| Crystal | Symmetry | System | Theory | Remark | Result | experimental value |
|---|---|---|---|---|---|---|
| rock-salt SrTe | Fm-3m | - | DFT-r2SCAN | without LO-TO splitting | highest zone-center phonon 117 cm⁻¹ | - |
| tetragonal dicobalt arsenide (Co2As) | P4/nmm | - | DFT-PBEsol | - | density of states within about 0.2 eV of the Fermi level 1.273 states/eV per atom; spin polarisation near the Fermi level -55.97 %; largest spin moment on one atom 0.525 μB | - |
| rhombohedral In1 K1 S2 | R-3m | under biaxial strain of +0.75% in the (0001) plane | DFT-PBE | - | electron effective mass 0.22 electron masses | - |
| rhombohedral C1 Ca1 N1 Sb1 | R3m | - | DFT-PBEsol | - | volume 22.7 Å³ per atom | - |
| tetragonal Hf1 O8 Si1 Zr2 | I-4 | at a pressure of 20 GPa | WC | - | electron effective mass 1.28 electron masses | - |
| α-quartz GeO2 | P3221 | - | DFT (LDA) | - | lattice constant a 4.877 Å; lattice constant c 5.641 Å; density 4.486 g/cm³ | a = 4.972, c = 5.648 Å (quartz type), density = 4.25 g/cm³ (hexagonal, 298 K) |
| cubic ordered Ba0.75Sr0.25Te | Pm-3m | uniaxial strain ∥ [110]: +2% | DFT (LDA) | - | hole mass (harmonic mean over directions) 0.324 m_e; energy relative to the unstrained cell 1.935 meV/atom; uniaxial stress, positive in tension 0.792 GPa | - |
| trigonal Ag2 Al1 As1 Co2 | P3m1 | - | PET-OMat-S (machine-learned potential) | without LO-TO splitting | highest zone-center phonon 353 cm⁻¹ | - |
| rhombohedral C5 Si4 Ta1 | R3m | - | TPSS | doubtful: it includes the strain energy of another functional's geometry | formation energy -0.18 eV per atom | - |
| trigonal Mo2 Se6 Ti1 | P-3m1 | - | rev-vdW-DF2 | - | density of states within about 0.2 eV of the Fermi level 0.425 states/eV per atom | - |
| monoclinic Cu2 O2 Pb1 | C2/c | -2.25% (010) biaxial strain, out-of-plane dimension fixed | DFT (LDA) | doubtful: the gap is so narrow that the bands may be inverted | electron effective mass 0.36 electron masses | - |
| tetragonal titanium dioxide (TiO2) | P42/nmc | at a pressure of 8 GPa | GFN1-xTB (tight binding) | doubtful: it relaxed to a cell whose proportions differ from the given one's by over 8% | hole mass (harmonic mean over directions) 1.875 m_e | TiO2 (anatase, I41/amd) at ambient pressure: hole mass = 0.8 m_e |
| CdZnO2 | P4/nmm | - | DFT-PBEsol | - | volume 14.3 Å³ per atom | - |
| hexagonal Mg1 O3 Zn2 | P63mc | - | DFT-PBEsol | - | electron effective mass 0.21 electron masses | - |
| cubic Al3 Cu1 | Pm-3m | - | DFT-PBE | - | density 3.952 g/cm³; mean distance to the nearest neighbour 2.779 Å; lattice constant a 3.930 Å; mean distance from the Cu site to its 12 nearest neighbours 2.779 Å | - |
| trigonal Au3 Cu5 Sb8 | P-3m1 | - | DFT-r2SCAN | doubtful: it includes the strain energy of another functional's geometry | formation energy 0.01 eV per atom | - |